First-principles data

r2SCAN meta-GGA run on hexagonal ZnLiGe [P6̄m2], structure optimized with r2SCAN finished: average Fermi velocity = 8.44 ×10⁵ m/s
harmonic transition-state theory on r2SCAN+rVV10//rev-vdW-DF2 run on CH₂CHCH₂(ads) → CH₂CCH₂(ads) + H(ads) on Ni-terminated δ-Ni₂Si(100) (axes b < a < c) (remark: the same calculation in rev-vdW-DF2 missed its lab check on barriers) finished: log10 of the forward rate constant in s⁻¹ at 200 °C = 2.0, log10 of the forward rate constant in s⁻¹ at 300 °C = 3.9, log10 of the forward rate constant in s⁻¹ at 400 °C = 5.2, 300 °C reverse rate constant per site at unit coverages, log10(k/s⁻¹) = 8.9